Calculated properties

Formula & Space group & Case & Functional & Remark & Result & experimental value \\
\hline
MgCu$_{2}$SiS$_{4}$ & I$\bar{4}$2m & - & r2SCAN meta-GGA & - & effective mass of electrons 0.28 mₑ & - \\
MgTi2O5 & Cmcm & on the lattice of MgCr2O5 & r²SCAN+rVV10 & - & calculated energy gap 3.2 eV & unstrained MgTi2O5 (Cmcm): band gap 3.6 eV (298 K) \\
Hf$_{3}$In$_{2}$Al & P4/mmm & - & HSE06 hybrid DFT & - & density of electronic states g(E) within roughly 0.2 eV on either side of the Fermi level 0.525 states/eV per atom & - \\
RhCu2 & C2/m & - & PET-OMat-S (machine-learned potential) & - & V/N 13 Å³ per atom & - \\
CuF$_{3}$ & P6$_{3}$22 & - & DFT (PBEsol) & without LO-TO splitting & maximum zone-center phonon frequency (no LO-TO splitting) 519 cm⁻¹ & - \\
Hf$_{2}$Mo & P$\bar{3}$m1 & - & DFT (PBEsol) & without LO-TO splitting & maximum zone-center phonon frequency (no LO-TO splitting) 168 cm⁻¹ & - \\
ScPt$_{2}$Zn & I4/mmm & -0.75% uniaxial deformation along [100] & HISS & - & calculated energy gap 0.0 eV & - \\
Ce$_{2}$O$_{2}$Te & P$\bar{3}$m1 & - & MACE-MPA-0 (machine-learned potential) & without LO-TO splitting & maximum zone-center phonon frequency (no LO-TO splitting) 329 cm⁻¹ & - \\
ZrTaPt & P4/nmm & - & HSE06 hybrid DFT & - & single-crystal elastic constant C33 236.7 GPa; single-crystal elastic constant C44 54.24 GPa; Poisson's ratio (Voigt–Reuss–Hill average) 0.340; longitudinal acoustic velocity (polycrystalline average) 4.318 km s⁻¹; aggregate shear-wave velocity V$_{S}$ 2.127 km s⁻¹; Debye temperature derived from elastic moduli 266.5 K & - \\
C$_{4}$SiGe$_{5}$ & Cm & - & PET-OMat-S (machine-learned potential) & - & V/N 14 Å³ per atom & - \\
Cu$_{10}$InSn & C2/m & - & PET-OMat-S (machine-learned potential) & without LO-TO splitting & maximum zone-center phonon frequency (no LO-TO splitting) 232 cm⁻¹ & - \\
LaAlS2 & P21/m & - & r2SCAN meta-GGA & - & heat of formation -1.7 eV per atom & - \\
KGaSnSeS$_{3}$ & P1 & - & AM05 & - & hole effective mass m$_{h}$* harmonically averaged over directions 1.059 mₑ & - \\
BaSrZn4In2Ga2 & Amm2 & - & r2SCAN meta-GGA & - & V/N 23 Å³ per atom & - \\
La$_{2}$PtAu & P4/mmm & - & PET-OMat-S (machine-learned potential) & - & single-crystal elastic constant C44 10.78 GPa; Poisson's ratio (Voigt–Reuss–Hill average) 0.401; longitudinal acoustic velocity (polycrystalline average) 2.938 km s⁻¹; aggregate shear-wave velocity V$_{S}$ 1.193 km s⁻¹; Debye temperature derived from elastic moduli 136.0 K & - \\
Ni$_{5}$Pb & R32 & - & DFT (PBEsol) & - & heat of formation 0.2 eV per atom & - \\